Calculated properties

Within TASK, BaSrMgB₂S₆ [Cm] (remark: doubtful) is found to have a directionally averaged hole effective mass (harmonic mean) of 0.744 mₑ.
Within r²SCAN, Mg2CdZnSe4 [P-4m2] is found to have a total (electronic + ionic) dielectric constant of 8.2.
CoCuSn₄ [P4/mmm] was studied in HSE03, where its calculated band gap E_g equals 0.00 eV.
Within LDA (VWN), PtNi₂Pb [I4̄m2] (with the lattice vectors of PtNi₂Ga) is found to have a net magnetization of 0.00 μB/atom.
Ti₃Ta₂NbW₃Al₃ [Cmm2] was studied in GGA-PBEsol, where its volume per atom equals 16.1 Å3/atom.
Within Stillinger-Weber (force field), CdZn₄Se₂Te₃ [R3m] (uniaxial [11̄00] strain of +2%) is found to have a volume per atom of 27.1 Å3/atom.
Within r²SCAN+SOC, Al4Sb3As [R-3m] (at 3 GPa) is found to have a volume per atom of 21.3 Å3/atom.
Within SCAN, LaSn₃P₄ [Pm3̄m] (remark: doubtful) is found to have a mean density of states in a window of roughly ±0.4 eV centred on E_F of 0.330 states/eV per atom.